Computed values

Task: estimate the HSE06 on r2SCAN geometries result for a Ga atom (bonded to 6 O at 1.90 to 2.26 Å) in am-Ga2O3 (defect-free, quenched sample 6) (remark: such values missed their lab check; a learned potential made the glass).
Answer: ⁷¹Ga QCC (C_Q) -16.4 MHz